Crystal  Symmetry  Functional  Result
In2Rh3Mn  P-3m1  DFT-r2SCAN  stiffness coefficient c11 290 GPa; stiffness coefficient c12 118 GPa; stiffness coefficient c13 111 GPa; stiffness coefficient c33 300 GPa; stiffness coefficient c44 71.5 GPa; stiffness coefficient c14 -19.6 GPa
Ca5MgCl12  C2/m  r2SCAN+rVV10  electron effective mass m* 1.40 m₀
Sr2CaMg3Sn4  P-4m2  DFT-r2SCAN  Im ε_inter at ħω = 3 eV 16; Im ε_inter at ħω = 5 eV 4.3
Ca3La2Ir2  C2/m  DFT-r2SCAN  stiffness coefficient c44 21.6 GPa; stiffness coefficient c55 16.9 GPa; stiffness coefficient c66 20.8 GPa; stiffness coefficient c15 -2.1 GPa; stiffness coefficient c25 -3.9 GPa; stiffness coefficient c35 -0.9 GPa
La2Ge3  Immm  DFT-r2SCAN  worst-axis resistivity scaling figure of merit ρ0 × λ 48.7 ×10⁻¹⁶ Ω m²
Pd3Mg2As  R-3m  DFT-r2SCAN  ΔHf -0.6 eV atom⁻¹
Ni2Ge  Pnma  DFT-r2SCAN  stiffness coefficient c44 39.9 GPa; stiffness coefficient c55 43.6 GPa; stiffness coefficient c66 44.0 GPa
K5AtO6  C2/m  DFT-r2SCAN  electron effective mass at 12° from c* 0.69 m₀; electron effective mass me* along the b direction 0.86 m₀; me* at 12° from a 0.88 m₀